Compound, Symmetry, Case, Method, Remark, Result
the gas-phase reaction Mo(Me-amd)3 → Mo(Me-amd)2 + Me-amd, -, "Me-amd: N,N'-dimethylacetamidinato", PBE0-D3(BJ), -, Mo-N distance to the leaving ligand in the reactant 2.158 Å; total Wiberg-Mayer bond order to the leaving ligand 0.92; Bader charge on the leaving ligand in the reactant -0.62 e; electronic dissociation energy to unrelaxed fragments 488 kJ/mol
monoclinic HfO2, -, "nearest-neighbor H_{i}–F_{i} pair, spin magnetic moments of 1 and 0 μB in charge states +1 and 0, respectively", r²SCAN, such values missed their lab check, "effective phonon energy (charge +1, along the +1/0 configuration coordinate) 27 meV; relaxation energy (charge 0, from the geometry of charge +1) 1.51 eV; Huang Rhys factor (charge 0, from the geometry of charge +1) 42; effective phonon energy (charge 0, along the +1/0 configuration coordinate) 32 meV; emission width at 0 K (electron capture at charge +1) 0.60 eV"
HfZrO4, P-1, "Y_{Hf} defect, atomically ordered alloy", DD-RSH-CAM, -, "distance from the Y atom to its nearest neighbour, O (charge +1) 2.17 Å; displacement of the Y atom from the lattice site (charge +1) 0.18 Å; distance from the Y atom to its nearest neighbour, O (charge -1) 2.17 Å; displacement of the Y atom from the lattice site (charge -1) 0.04 Å"
"amorphous MoO3, OH coverage 4.1 nm⁻² (native MoOx model)", -, "reaction Ru(dmbd)(CO)3 → C9H9O3Ru* + H* (by C-H scission; Ru(dmbd)(CO)3 = tricarbonyl(2,3-dimethylbutadiene)ruthenium), lateral cell area 1.46 nm², under 10 Pa of gas", transition-state theory on r2SCAN+rVV10, "this method missed its lab check on sticking probabilities; an electron probably moves on adsorption; from a constrained structure, not a true saddle; one patch of a glass that a learned potential made; with estimated vibrations", log10 of the prefactor of the reaction from the adsorbed state in s⁻¹ (250 °C) 13.5; log10 of the rate constant of the reaction from the adsorbed state in s⁻¹ (250 °C) 0.3
"amorphous multicomponent oxide with In, Ga and Zn cations in a mole ratio of 1:1:4", -, "O atom (bonded to 1 In and 3 Zn; 3.84 Å from the defect) at an O vacancy holding one H (charge +1; as H on metal; the missing O was bonded to 1 In and 3 Zn; nearest metals Zn at 1.9 Å, Zn at 1.9 Å, Zn at 1.9 Å, In at 2.4 Å and Zn at 3.4 Å)", r²SCAN, "not checked against measurements; a learned potential made the glass; without the cell's charged background, about 0.2 eV higher per unit of positive charge; with the core hole its sign may differ", initial-state O 1s binding-energy shift (relative to its element's mean in the defect-free film) -0.27 eV; initial-state O 1s binding-energy shift (relative to the same atom without the defect) -0.07 eV
O vacancy near the amorphous SiO2/amorphous InGaZnO4 interface (model 2), -, "layer: amorphous SiO2, distance from interface 2: 3.0 Å, bonded atoms: 2 Si", HSE06, one site in one model, "net spin moment (charge state +2) 0.00 μB; shortest distance across the vacancy, Si-Si (charge state +2) 3.16 Å"
aqueous [Ru(C2H7NO)(H2O)4]³⁺, -, "octahedral, doublet, ligand bound by 1 alcohol OH and 1 amine N, protonated at coordinated alcohol O; ligand, in any protonation state: ethanolamine", ωB97M-V/SMD//B3LYP-D4 with no outer waters, -, HOMO energy -10.601 eV; LUMO energy (may be a diffuse state) -1.654 eV; continuum solvation energy -1884.0 kJ/mol; dipole moment (about the center of mass) 2.96 D
the gas-phase dissociative electron attachment e⁻ + MoOCl(OH) → MoO(OH)⁻ + Cl, -, -, ωB97M-V//ωB97X-D3(BJ), not checked against measurements, thermochemical threshold energy at 0 K 3.28 eV
Al/Ir-terminated IrAl(110) with adsorbed CH3NC, -, -, rev-vdW-DF2, -, net Bader charge on the adsorbate -0.03 e; work function change on adsorption (one adsorbate per 1.02 nm²) -1.26 eV; highest harmonic wavenumber of the adsorbate 3008 cm-1
fluorine substituting for oxygen in amorphous indium gallium zinc oxide (In:Ga:Zn = 1:1:2), -, "mean over sites, Fermi level at the conduction band minimum, against ½F2 and ½O2", r²SCAN, a learned potential made the glass; not checked against measurements, formation energy (charge +1) -0.89 eV
SrF2(111), -, "reaction Sr* + F* + Al(CH3)3(g) → Sr(CH3)* + AlF(CH3)2(g) at a top Sr atom (originally bonded to 7 F), 1.29 nm² cell", ωB97M-V//r2SCAN+rVV10, not checked against measurements, reaction energy of the ligand's uptake 1.02 eV
isolated neutral Sc–Re atom pair, -, "lowest state found, referenced to the free atoms", scalar-relativistic CCSD(T), "not checked against measurements; lacks spin-orbit coupling, which matters here; less sure, as one determinant describes the pair poorly", interaction energy (1.8 Å apart) 0.295 eV